* LaY4Cu in P4/mmm: SevenNet-0 (machine-learned potential) elastic constant C44 6.41 GPa, Poisson's ratio (Hill average) 0.405, longitudinal speed of sound in a polycrystal 3.213 km/s, transverse speed of sound in a polycrystal 1.285 km/s, elastic Debye temperature 139.9 K
* Al2NP in P3m1: LDA elastic constant C44 45.15 GPa, Poisson's ratio (Hill average) 0.301, Vickers hardness (empirical estimate) 8.439 GPa, longitudinal speed of sound in a polycrystal 8.383 km/s, transverse speed of sound in a polycrystal 4.471 km/s, elastic Debye temperature 607.2 K
* HfMnGa in I4mm: PET-OMat-S (machine-learned potential) elastic constant C44 68.27 GPa, Poisson's ratio (Hill average) 0.329, longitudinal speed of sound in a polycrystal 4.795 km/s, transverse speed of sound in a polycrystal 2.421 km/s, elastic Debye temperature 323.8 K
* MgScCo4 in F-43m: GGA-PBEsol elastic constant C44 69.39 GPa, highest zone-centre vibration of the computed cell 346.2 cm⁻¹, largest spin moment on one atom 1.263 μB, Poisson's ratio (Hill average) 0.330, longitudinal speed of sound in a polycrystal 5.745 km/s, transverse speed of sound in a polycrystal 2.893 km/s
* Rb2NiBr5 in I4mm: r²SCAN elastic constant C44 6.68 GPa, largest spin moment on one atom 0.918 μB, Poisson's ratio (Hill average) 0.315, longitudinal speed of sound in a polycrystal 2.337 km/s, transverse speed of sound in a polycrystal 1.215 km/s, elastic Debye temperature 124.5 K
* Ge3SeTe2 in P3m1: PET-OMat-S (machine-learned potential) elastic constant C44 21.26 GPa, Poisson's ratio (Hill average) 0.259, longitudinal speed of sound in a polycrystal 3.042 km/s, transverse speed of sound in a polycrystal 1.736 km/s, elastic Debye temperature 191.9 K
* Ti2Ru3Sn in P-3m1: PET-OMat-S (machine-learned potential) elastic constant C44 111.4 GPa, Poisson's ratio (Hill average) 0.275, longitudinal speed of sound in a polycrystal 5.987 km/s, transverse speed of sound in a polycrystal 3.336 km/s, elastic Debye temperature 445.5 K
* Ni2SnSb in P-6m2: MACE-MPA-0 (machine-learned potential) elastic constant C44 70.13 GPa, Poisson's ratio (Hill average) 0.292, longitudinal speed of sound in a polycrystal 4.533 km/s, transverse speed of sound in a polycrystal 2.459 km/s, elastic Debye temperature 313.7 K